Calculated properties

Formula & Space group & Method & Crystal density [g/cm^3] & Energy relative to competing phases [meV per atom] & Cohesive energy per atom [eV per atom] \\
\hline
CaCuTeF & P4/nmm & r²SCAN & 5.52 & 43 & 4.33 \\